Calculated properties

crystal; space group; case; method; unpaired electron count at charge +1; unpaired electron count at charge 0; unpaired electron count at charge -1
Ca3WO6; R-3; hydrogen at an interstitial site (H_i); r2SCAN with HSE06 band edges; 0.00; 1; 0.00